compound, space group, system, functional, remark, result
aluminum at a Σ7 (321)[-111] symmetrical tilt grain boundary in face-centered cubic iridium, -, "substituting for Ir, 1.21 solute atoms per nm²", PBEsol with spin–orbit coupling + Landauer transport, the same calculation in r2SCAN missed its lab check on pure metals' clean boundaries; may not be converged, RA_doped − RA_clean 0.029 fΩ m²; area-specific resistance 0.772 fΩ m²; mean reflection coefficient for electrons 59.6 %; ballistic Landauer conductance per unit area 0.7721 ×10¹⁵ S/m²
diamond cubic elemental silicon, Fd-3m, "W_Si, charge -1, spin 1/2, about D2d symmetry", HSE06, -, total net spin on silicon atoms 0.11 electrons; total net spin on tungsten atoms 0.89 electrons
amorphous indium zinc oxide with an atomic In:Zn ratio of 1:2, -, "Zn atom (bonded to 5 O; to 4 O without the defect; 2.63 Å from the defect) at an O vacancy holding two H (charge 0; as two H on metals; the missing O was bonded to 2 In and 2 Zn; nearest metals Zn at 1.9 Å, In at 2.4 Å, Zn at 2.6 Å, In at 2.8 Å and Zn at 3.0 Å)", LAK on r2SCAN geometries, such values missed their lab check; a learned potential made the glass, ⁶⁷Zn quadrupole coupling C_Q (eQV_zz/h) -25.2 MHz
bond-breaking step that turns adsorbed CH3N into adsorbed CH2N plus hydrogen adatom on Si/Ti-terminated Ti5Si3(0001), -, -, r2SCAN+rVV10//rev-vdW-DF2, "the same calculation in rev-vdW-DF2 missed its lab check; run without spin, with rev-vdW-DF2's change with spin added; the program warned about an electronic state", energy barrier for the surface reaction from the adsorbed initial state 0.87 eV
amorphous indium zinc oxide with an atomic In:Zn ratio of 1:3, -, "Zn atom (with a share of the trapped electrons; neighbours O at 1.93 and 2.05 Å; nearest metal Zn at 2.37 Å; 1.65 Å from the defect) at an O vacancy with one H 3.2 Å away (charge -1; as H on metal; the missing O was bonded to 4 Zn; the metals nearest to the vacant site are Zn at 1.5 Å, Zn at 1.6 Å, Zn at 2.0 Å, Zn at 2.7 Å and Zn at 3.2 Å)", r2SCAN, "not checked against measurements; a learned potential made the glass; it may ionize in a larger cell; metals trap two of the electrons, and in HSE06 such forms are almost never as stable as charge +1; without the cell's charged background, about 0.2 eV higher per unit of positive charge; with the core hole its sign may differ", initial-state chemical shift of the Zn 1s binding energy from its mean in the defect-free film 0.97 eV; initial-state ΔBE(Zn 1s) vs. the same atom without the defect 1.09 eV
F-43m GaAs with [Hf_Ga] = 1.4×10²¹ cm⁻³ (6.25% of Ga sites), -, "periodic array of neutral dopants, at the undoped r2SCAN lattice, no spin-orbit coupling", LAK on r2SCAN geometries, not checked against measurements; one dopant per cell can't show mixed charge states, number of free charge carriers in the host bands per impurity atom 0.00
single Zr adatom on θ-TaN(0001) where NH fills every position of the next N, -, -, transition-state theory on RPBE, "the same calculation in r2SCAN+rVV10 missed its lab check on barriers; it has partly or wholly broken a bond of the surface; an idealized termination; the prefactor is assumed, and may be tenfold off", "surface-diffusion hop rate per path, lowest-barrier direction, 25 °C 2.1e-12 s⁻¹; surface-diffusion hop rate per path, lowest-barrier direction, 100 °C 2.2e-07 s⁻¹; surface-diffusion hop rate per path, lowest-barrier direction, 250 °C 0.12 s⁻¹; surface-diffusion hop rate per path, lowest-barrier direction, 400 °C 200 s⁻¹"
Si–Si bond rupture in aqueous medium with HF2⁻ as the etching species (silicon represented by the cluster SiF3–SiH2F), -, "3 further explicit waters, etchant at 1 mol/L, associative path", ωB97M-V/SMD//B3LYP-D4, this method missed its lab check, Δ‡G at 25 °C (greatest increase from the reactants or any preceding local minimum) 55.0 kJ mol⁻¹; common logarithm of the transition-state theory (TST) rate per bond per second in 1 molar etchant at 25 °C 3.2